Computed values

PET-MAD-S 1.6 (machine-learned potential) gives rhombohedral CaCu3 [R-3m] an atomic volume of 17.9 Å3/atom.